First-principles data

Within r2SCAN+D4, AlO(CNO) (space group Pmmn) is found to have a ρ of 2.27 g/cc.
Within r2SCAN+rVV10, Hg2Sb3Cl (space group C2/c) is found to have an enthalpy of formation of -0.2 eV atom⁻¹.
KLi5Sn2 (space group R-3m) was studied in DFT-r2SCAN, where its calculated electronic band gap equals 0.0 eV.
Li11Si6As5Te22 (space group P1) (gap: HSE06, wavelength: 589, thickness: 30) was studied in r2SCAN+rVV10 with independent particles and HSE06's gap, where its spread in the absorption edge across light polarizations equals 0.07 eV, its optical absorption coefficient α at 589 nm equals 19.33 per μm, its photovoltaic efficiency limit for an absorber thickness of 30 nm equals 18.5 % and its high-frequency dielectric constant ε∞ in the independent-particle approximation equals 12.16.
rock salt titanium(III) nitride was studied in DFT-r2SCAN, where its ρ equals 5.39 g/cc and its DOS at the Fermi level equals 0.41 per eV per atom. In experiments on TiN (Fm-3m), the density is 5.39 g/cm³.
rubidium aluminium molybdate (space group P-3m1) was studied in DFT-HSE06, where its calculated electronic band gap equals 5.4 eV.
Na2ZnGe5 (space group I-42d) was studied in DFT-r2SCAN, where its calculated electronic band gap equals 0.8 eV.
Ti2MoAl (space group Fm-3m) was studied in PBEsol, fully quasi-harmonic, where its average linear CTE at 300 K from full quasi-harmonic PBEsol calculations equals 7.5 ppm/K.